Calculated properties

[BEEF-vdW] Si5C2Sn3 [Cm, #8], uniaxial strain ε = +2% along [010]: density of states within about 0.2 eV of the Fermi level = 0.194 states/eV per atom
[HISS] AuAlSiSe4 [I-4, #82]: calculated band gap = 2.74 eV
[DFT (r2SCAN)] Ir2Si3 [P-4c2, #116]: density of states within about 0.4 eV of the Fermi level = 0.454 states/eV per atom
[DFT (r2SCAN)] calcium pentafluoroaluminate [Immm, #71], in the unit cell of CaCoF5: mean distance to the nearest neighbour = 1.889 Å, mean distance from the Al site to its 6 nearest neighbours = 1.848 Å
[SCAN+rVV10] ZrHf4Co [P4/mmm, #123], uniaxial strain ε = -1.2% along [001]: density of states within about 0.2 eV of the Fermi level = 1.064 states/eV per atom
[rev-vdW-DF2] Au2ClF3 [C2, #5] (remark: doubtful: it includes the strain energy of another functional's geometry): energy of formation = -0.69 eV per atom
[DFT (r2SCAN)] Sc3Ni2Cu [P-3m1, #164]: bulk modulus = 109 GPa
[DFT (LDA)] RbAlS2 [Ama2, #40]: calculated band gap = 3.13 eV
[hybrid DFT (HSE06)] Al3B2Sb5 [I-4m2]: density = 4.843 g/cm³, mean distance to the nearest neighbour = 2.490 Å, lattice constant a = 4.059 Å, lattice constant c = 29.60 Å, mean distance from the Sb site to its 4 nearest neighbours = 2.517 Å
[GW (G₀W₀@HSE06)] Pb2SnTiO6 [P4/mmm, #123]: onset of strong absorption (10 per μm) = 4.965 eV, reflectance at 589 nm = 16.61 %, refractive index at 589 nm = 2.376, extinction coefficient at 589 nm = 0.000, refractive index at 193 nm = 2.683, extinction coefficient at 193 nm = 1.229
[rVV10] C6HBr2N3O6 [C2, #5], at p = 1.5 GPa (remark: without LO-TO splitting): top optical phonon = 3158 cm⁻¹
[hybrid DFT (HSE06)] ZrNbMo2Si2 [Pmn21, #31]: energy of formation = -0.69 eV per atom
[hybrid DFT (HSE06)] Li2AuTaSe2S2 [Fmm2, #42], in the unit cell of Li2AgTaSe2S2: mean distance to the nearest neighbour = 2.393 Å, mean distance from the Au site to its 4 nearest neighbours = 2.611 Å
[hybrid DFT (HSE06)] Co2FeAl [Fm-3m], +2.4% biaxial strain in the (110) plane, other dimensions held: calculated band gap = 0.00 eV
[MVS] YSn2 [Cmcm, #63], (001) in-plane biaxial strain of +2.4%: density of states within about 0.2 eV of the Fermi level = 0.414 states/eV per atom
[DFT (r2SCAN)] Pt6SiSb [P4/mmm, #123]: density of states within about 0.2 eV of the Fermi level = 0.582 states/eV per atom
[HSE03] Sn7S6Se [R-3, #148], (11-20) in-plane biaxial strain of +1.5%: calculated band gap = 0.00 eV
[PET-OMat-S (machine-learned potential)] WMnAs [P4/nmm, #129] (remark: not the ground state): lowest optical phonon at the zone centre (negative if imaginary) = 78.02 cm⁻¹
[HSE06+D3] Br3F [Cmc21], at 6 GPa: mean electron mass = 0.43 electron masses
[TASK] Pt2Zn4AlSi [P-6m2, #187]: calculated band gap = 0.00 eV
[DFT (PBEsol)] Rb2MnF5 [P4/mmm]: net moment = 0.50 μB per atom
[GAM] C16H10ZnN4O2 [P-1, #2], uniaxial strain ε = -1.2% along [100] (remark: doubtful): mean electron mass = 5.84 electron masses
[DFT (PBEsol)] LaScRu2O6 [R3, #146]: energy of formation = -2.08 eV per atom
[DFT (r2SCAN)] Lu4CS3 [Cmmm, #65]: lattice constant a = 7.573 Å, lattice constant b = 10.60 Å, lattice constant c = 3.693 Å, density = 9.057 g/cm³, mean distance to the nearest neighbour = 2.546 Å